DFT results

Compound	Symmetry	System	Functional	Remark	Result
Hg2Li2SrP2	R-3m	-	rSCAN	-	density of states within about 0.2 eV of the Fermi level 0.553 states/eV per atom
Ti₄WIn₃	P4/mmm	-	DFT (PBEsol)	-	formation energy -0.2 eV per atom
C6H15Cl3CuN2O	Pna21	at 1 GPa	rVV10	-	net magnetic moment 0.0 μB per atom
NaSbTe₂	Amm2	P1 configuration, 50% heteroatomic pairs	DFT-LDA	doubtful: it includes the strain energy of another functional's geometry	formation energy -0.4 eV per atom